Calculated properties

DFT (r2SCAN) gives Y2Co3Ru3B4 (No. 10) a single-crystal elastic constant C46 of -5.4 GPa.
r²SCAN+SOC gives Ba3MnN3 (P63/m) an orbital moment μ_L of Mn for spins parallel to the c axis of -0.017 μB and an orbital magnetic moment of manganese with spins along the a axis of -0.001 μB.
hybrid DFT (HSE06) predicts that ZrV2Se4 (No. 8) has a calculated band-gap energy of 0.97 eV.
DFT (r2SCAN) gives Ba3SrTe2O9 (No. 164) an electronic density of states N(E_F) with SO coupling of 0.01 per eV per atom.
r²SCAN+rVV10 predicts that Y6Sn2BiTe3 (No. 12) has a ρλ figure of merit along the worst transport axis of 43.6 ×10⁻¹⁶ Ω m².
DFT (r2SCAN) gives La4CuGe3 (No. 25) a ρλ figure of merit along the worst transport axis of 86.2 ×10⁻¹⁶ Ω m² and a transport spin polarisation of 36 %.
hybrid DFT (HSE06) gives CsAgBr6 (P-1) a calculated direct band gap of 1.03 eV and a calculated E_g^SOC of 0.85 eV.
r²SCAN+U predicts that AgCu2NiCl6 (No. 2) has an electric field gradient (EFG) V_zz at nickel nuclei of 1.31 ×10²¹ V/m², an electric field gradient asymmetry η at the nickel nucleus of 0.22, an unsigned quadrupole coupling constant (QCC) of Ni of 5.12 MHz and a highest Ni NQR frequency of 2.58 MHz.
DFT (r2SCAN) gives Y2InGa9 (No. 123) a mean Bader atomic volume of yttrium of 15.4 Å3, a mean Bader atomic volume of indium of 20.8 Å3 and a mean Bader atomic volume of gallium of 20.4 Å3.
DFT (r2SCAN) predicts that Pt6AgZn (No. 123) has an ε_2 at 3 eV excluding the intraband (Drude) term of 11 and an ε_2 at 5 eV excluding the intraband (Drude) term of 4.6.
DFT (r2SCAN) gives Pt7Ag (Fm-3m) a density of electronic states at ε_F of 1.24 per eV per atom.
DFT (r2SCAN) gives BaLaPd8B2 (No. 191) a Ba 5d partial density of states at the Fermi level per eV per Ba atom of 0.30, a La 5d partial density of states at the Fermi level per eV per La atom of 0.30, a La 4f partial density of states at the Fermi level per eV per La atom of 0.036, a Pd 4d partial density of states at the Fermi level per eV per Pd atom of 0.17 and a B 2p partial density of states at the Fermi level per eV per B atom of 0.32.